Simulation summary

Q: What does r2SCAN meta-GGA give for La2O2NF (C2/m)?
A: The largest atom-resolved magnetic moment is 0.23 μ_B, the magnetic polarization J is 0.00 T and the energy of the lowest non-ferromagnetic order relative to the ferromagnetic state is -51 meV per magnetic atom.

Q: What does r2SCAN+rVV10 give for Ta2NiTe2 (C2/m) (remark: the magnetic order is undecided)?
A: The largest atom-resolved magnetic moment is 0.29 μ_B, the magnetic polarization J is 0.00 T, the absolute spin polarisation at the Fermi level is 0.0 % and the energy of the lowest non-ferromagnetic order relative to the ferromagnetic state is -3 meV per magnetic atom.

Task: estimate the r2SCAN+U result for Cr(SO4)F (P4/n).
Answer: largest atom-resolved magnetic moment 2.42 μ_B, magnetic polarization J 0.00 T and energy of the lowest non-ferromagnetic order relative to the ferromagnetic state -16 meV per magnetic atom

Q: What does r2SCAN meta-GGA give for Cu(OH)F (Cc)?
A: The largest atom-resolved magnetic moment is 0.71 μ_B, the magnetic polarization J is 0.00 T and the energy of the lowest non-ferromagnetic order relative to the ferromagnetic state is -7 meV per magnetic atom.

Q: What does r2SCAN meta-GGA give for Sr2HfReO6 (I4/m)?
A: The largest atom-resolved magnetic moment is 1.36 μ_B, the magnetic polarization J is 0.00 T and the energy of the lowest non-ferromagnetic order relative to the ferromagnetic state is -90.3 meV per magnetic atom.

Q: What does r2SCAN+U give for Cd3Mn2O5 (C2/m)?
A: The largest atom-resolved magnetic moment is 4.29 μ_B, the magnetic polarization J is 0.00 T and the energy of the lowest non-ferromagnetic order relative to the ferromagnetic state is -16.7 meV per magnetic atom.

Q: What does r2SCAN+U+rVV10 give for TlMoCl6 (P-31m)?
A: The largest atom-resolved magnetic moment is 2.16 μ_B, the magnetic polarization J is 0.00 T and the energy of the lowest non-ferromagnetic order relative to the ferromagnetic state is -9.9 meV per magnetic atom.

Task: estimate the DFT (PBE) result for Sr2FeTaO6 (I4/m).
Answer: largest atom-resolved magnetic moment 3.79 μ_B, magnetic polarization J 0.00 T and energy of the lowest non-ferromagnetic order relative to the ferromagnetic state -48 meV per magnetic atom